Calculated properties

[r2SCAN] PdSn2 in I4/mcm, (110) surface: specific surface energy = 0.5 J/m2
[r2SCAN] B2Ca2S5 (001) in C2/c: specific surface energy = 0.5 J/m2
[r2SCAN+D4] AsO11SeUV (110) in P-1 (remark: perhaps lowered by a distortion): specific surface energy = 0.2 J/m2
[r2SCAN+rVV10] BiOS (101) in I4/mmm: specific surface energy = 0.6 J/m2
[r2SCAN] Fe6Ge2P (10-11) in P-62m: specific surface energy = 1.3 J/m2
[r2SCAN+D4] Bi3Cl7S (10-12) in P3m1: specific surface energy = 0.2 J/m2
[r2SCAN] La2O3 (011) in Pbcn: specific surface energy = 1.0 J/m2
[r2SCAN] Na5SbSe8W (10-1) in C2: specific surface energy = 0.2 J/m2
[r2SCAN] ZrGeO4 in I41/a, (001) surface: specific surface energy = 1.1 J/m2
[r2SCAN+rVV10] ThCo in P63/mmc, (10-11) surface, no spin: specific surface energy = 1.6 J/m2
[r2SCAN+rVV10] VO2F in Cc, (010) surface: specific surface energy = 0.3 J/m2
[r2SCAN+rVV10] AsBr3Rb4 (20-1) in P2_1: specific surface energy = 0.2 J/m2